DFT results

crystal	symmetry	method	remark	calculated band gap [eV]
orthorhombic perovskite LaO3Tm	-	HSE06	4f levels left out	6.45
NaCa2N	R-3m	r²SCAN	-	0.00
LaCdAsI2	R3m	G0W0 with spin-orbit coupling	-	1.80
Cr2GaKO8	#12	r²SCAN+rVV10	-	2.63